## CoPd₆AuSe₄S₄ (110) surface in P4̄
DFT-PBEsol results
surface energy: 0.67 J/m²

## AgGeSb2 in R-3m
r2SCAN+rVV10 results
density: 6.87 g/cm³
energy above competing phases: 196 meV/atom
cohesive energy: 3.01 eV/atom
states at Fermi level: 0.26 per eV per atom

## scandium beryllium aluminum carbide ScBeAlC₂ in P3m1
DFT (r2SCAN) results
density: 3.37 g/cm³
energy above competing phases: -39 meV/atom
cohesive energy: 5.87 eV/atom

## CsZr3F13 in P-3m1
r2SCAN+rVV10 results
shear modulus: 25 GPa
Young's modulus: 64.2 GPa

## barium zinc oxide BaZn₃O₄ in P6₅22
DFT (r2SCAN) results
calculated least direct gap: 2.00 eV

## HfVZn₂ intermetallic in R3m, NM calculation
DFT (r2SCAN) results
volume: 15.3 Å³ per atom

## YPSe3 in P-1
r2SCAN+rVV10 results
calculated least direct gap: 1.44 eV

## lead oxide Pb₃O₂ in Cmme
r2SCAN+rVV10 results
net magnetic moment: 0.00 μB per atom

## strontium copper ruthenium oxide SrCuRuO₅ in C2/c
hybrid DFT (HSE06) results
calculated band gap: 1.83 eV

## Mo₂SiO₅ in R3̄c
DFT (r2SCAN) results
largest atomic moment: 0.57 μB
magnetisation: 0.00 T
lead of parallel spins over the best other order: -5 meV per magnetic atom

## Ac₅Rh₂ intermetallic in C2/c
DFT (r2SCAN) results
density: 9.14 g/cm³
energy above competing phases: 21 meV/atom
cohesive energy: 4.57 eV/atom
states at Fermi level: 1.02 per eV per atom

## sodium manganese arsenide NaMnAs in P4/nmm
DFT (r2SCAN) results
density: 4.14 g/cm³
energy above competing phases: -174 meV/atom
cohesive energy: 3.08 eV/atom
measured: density = 4.09 g/cm³ (Cu2Sb type, measured density)

## α-arsenic tritelluride
G₀W₀@r2SCAN (with r2SCAN's spin-orbit coupling added) results
calculated least direct gap by G0W0 with spin-orbit coupling: 0.69 eV
calculated excess of the least direct gap over the band gap by G0W0 with spin-orbit coupling: 0.07 eV

## ordered Hf₀.₅Ti₀.₅Pd₃ in Fm3̄m
DFT (r2SCAN) results
remark: the magnetic order is undecided
largest atomic moment: 0.32 μB
magnetisation: 0.03 T
size of the spin polarisation at Fermi level: 84 %
lead of parallel spins over the best other order: 5 meV per magnetic atom

## NbSn₂Bi intermetallic in P1̄
r2SCAN+rVV10 results
formation energy: -0.07 eV per atom

## yttrium zinc ruthenium oxide Y₂ZnRuO₆ in Pmmm
DFT (r2SCAN) results
volume: 12.0 Å³ per atom

## V3CrRu4 in Im-3m
DFT (r2SCAN) results
density: 9.43 g/cm³
cohesive energy: 5.57 eV/atom
states at Fermi level: 0.784 per eV per atom

## manganese arsenide Mn₃As in Cmcm
r2SCAN+rVV10 results
volume: 14.5 Å³ per atom

## SrYO(BO₃) in P6̄2m
DFT (r2SCAN) results
net magnetic moment: 0.00 μB per atom

## manganese ruthenium silicide Mn₃RuSi in R3m
DFT (r2SCAN) results
formation energy: -0.29 eV per atom

## β-lithium antimonide
diffusion Monte Carlo on cohesion (with LDA's fixed nodes, against r2SCAN) results
correction by diffusion Monte Carlo to the cohesive energy: 0.02 eV per atom

## iron indium oxide Fe₄In₂O₉ in R3̄c
r2SCAN+U results
net magnetic moment: 0.00 μB per atom

## MgScSbO₅ in P2/c, NM calculation
r2SCAN+rVV10 results
volume: 11.5 Å³ per atom

## molybdenum oxide Mo₃O₅ in C2/c
r2SCAN+U results
formation energy: -1.92 eV per atom